Simulation summary

CaPd<sub>2</sub>GaGe [P4/nmm] was studied in GGA-PBEsol, where its K<sub>0</sub> equals 98 GPa.